According to r2SCAN with HSE06 band edges, Li on the Cd site in ordered Cd0.25Zn0.75O (Pmn2_1, orthorhombic) (growth conditions most conducive to defect formation) has a formation energy (E_F = E_g/2) of 1.05 eV.

At the r2SCAN + SOC level, Sc3FeCo2 (P4/mmm, tetragonal) shows a magnetic anisotropy energy density of -0.037 MJ/m³ and an E_MCA of -0.0074 meV per magnetic atom.